Simulation summary

DFT (r2SCAN) run on ThCr2Si2-type PrCo2Si2 [I4/mmm] finished: Im ε_inter at ħω = 0.5 eV = 46, Im ε_inter at ħω = 0.75 eV = 26, Im ε_inter at ħω = 1 eV = 21, Im ε_inter at ħω = 1.25 eV = 14, Im ε_inter at ħω = 1.5 eV = 13, Im ε_inter at ħω = 2 eV = 12
r²SCAN+U+rVV10 run on Cs2TlCuBr5 [Cmc2_1] finished: ΔHf = -1.23 eV atom⁻¹
r²SCAN + SOC run on NaLiTiS3 [P21/m] finished: valence-band spin splitting = 0.00 meV, α (VB spin splitting) = 0.00 eV Å, CB spin splitting = 0.00 meV, conduction-band spin-splitting coefficient α = 0.00 eV Å
hybrid DFT (HSE06) run on Sr3LaMnCrO8 [Amm2] finished: max abs(m) in Mn atomic spheres = 2.55 μB, max abs(m) in Cr atomic spheres = 2.38 μB